Calculated properties

| crystal | symmetry | system | method | result |
|---|---|---|---|---|
| CMo2NTi2 | I-4m2, #119 | (100) facet, 4.2 Å thick layer | PBE | work function φ 3.9 eV |
| Cs2TiBrI4Cl | Cm | - | optB88-vdW | hole conductivity effective mass (directional harmonic mean) 0.655 m0; energy of mixing ΔE_mix (reference states: Cs2TiBrI5 and Cs2TiBrCl5, both in space group I4mm) 11.06 meV/atom |